hybrid DFT (HSE06) predicts that the Σ25 (430)[001] symmetric tilt grain boundary in diamond-cubic Si (remark: from thin grains and few k-points, so it can be tenths of an eV off; may depend on the cell's size) has a calculated energy gap E_g of 1.09 eV, a highest occupied level vs. bulk VBM of 0.13 eV and a lowest unoccupied level measured from the bulk CBM of 0.08 eV.